DFT results

Task: estimate the LDA result for GePd<sub>2</sub>Pt<sub>2</sub> in Pm (remark: doubtful: it includes the strain energy of another functional's geometry).
Answer: ΔH<sub>mix</sub> relative to Pd<sub>4</sub>Ge (Cmmm) and Pt<sub>4</sub>Ge (Cmmm) -14.77 meV atom⁻¹